Simulation summary

TPSS run on hexagonal Al3Hf3PtSi2 (P-62m) finished: electronic density of states near the Fermi level (within about 0.2 eV) = 0.740 states/eV per atom